## coesite (SiO2) (C2/c), +0.8% isotropic strain within the (010) plane
N12 results
electron effective mass m*: 0.51 m_0
expt.: SiO2 (amorphous): electron mass = 0.5 m_e (film, tunnelling effective mass, thermally grown thin oxide, Fowler-Nordheim tunnelling)

## C4H10F4GeS2 (P21/c), at 6 GPa
DFT (PBEsol) results
electron effective mass m*: 1.66 m_0

## C6N6O3 (P21), +0.75% isotropic strain within the (001) plane
r2SCAN+D3(BJ) results
remark: doubtful: the cell may not be fully relaxed
electron effective mass m*: 2.69 m_0

## TaFeSb (P63mc)
r2SCAN meta-GGA results
electron effective mass m*: 1.26 m_0

## YSc4GaN6 (P2/m), +4.5% [100] uniaxial strain, lateral dimensions fixed
DFT (PBEsol) results
remark: doubtful: the gap is so narrow that the bands may be inverted
electron effective mass m*: 0.20 m_0

## CdGa2O4 spinel, at 4 GPa
WC+SOC results
electron effective mass m*: 0.20 m_0

## Sn3P4 (P-43m), -0.8% isotropic strain within the (111) plane
DFT (PBEsol) results
electron effective mass m*: 0.28 m_0

## C10H6Tl2F4N4 (C2/m)
rVV10 results
electron effective mass m*: 2.15 m_0